Computed values

Cu6SiGe in Pmm2 (-3% uniaxial strain along [100], other dimensions held) was studied in r2SCAN, where its average nearest-neighbor distance equals 2.486 Å, its min. Si–1NN distance equals 2.467 Å and its largest Si–ligand distance in the first coordination shell equals 2.631 Å.

Within r2SCAN, Sc3Sn3Si2 in P-62m (+1.8% shear strain between [1-100] and [11-20]) is found to have an average nearest-neighbor distance of 2.770 Å, a min. Sc–1NN distance of 2.886 Å and a largest Sc–ligand distance in the first coordination shell of 3.182 Å.

Within HSE06, Na4CdAs2 in #166 (+2.4% biaxial (0001) strain at constant perpendicular cell length) is found to have an average nearest-neighbor distance of 2.805 Å, a min. As–1NN distance of 2.498 Å and a largest As–ligand distance in the first coordination shell of 2.498 Å.

Within r2SCAN, Zr4Ir7Ge6 in #229 (same cell size and shape as Zr4Co7Ge6) is found to have an average nearest-neighbor distance of 2.516 Å and an average distance from the Ir site to the atoms in its nearest-neighbour shell of 2.452 Å.

Within r2SCAN, TiTe in #109 (same cell size and shape as HfTe) is found to have an average nearest-neighbor distance of 2.881 Å and an average nearest-neighbor distance at the 6-coordinate Ti site of 2.888 Å.

BaLaP2O8 in #164 (same cell size and shape as BaScP2O8) was studied in PBEsol, where its average nearest-neighbor distance equals 1.683 Å and its average nearest-neighbor distance at the 6-coordinate La site equals 2.293 Å.

VTi2NbO8 in Cmm2 (on the lattice of VHf2NbO8) was studied in r2SCAN, where its average nearest-neighbor distance equals 1.931 Å and its average nearest-neighbor distance at the 6-coordinate Ti site equals 2.037 Å.

pyrite-type NiF2 (up-up-down-down magnetic structure) was studied in PBEsol, where its average nearest-neighbor distance equals 2.011 Å.